DFT results

Within LDA (VWN), a (010) film of IrPt (about 8 Å thick, with Ni for the outermost Ir) is found to have a mean density of states in a window of roughly ±0.2 eV centred on E_F of 1.458 states/eV per atom and a highest spin moment of any atom of 0.000 Bohr magnetons.
PdNiSi2 (Pmn21, orthorhombic) was studied in DFT-PBEsol, where its mean density of states in a window of roughly ±0.2 eV centred on E_F equals 0.249 states/eV per atom.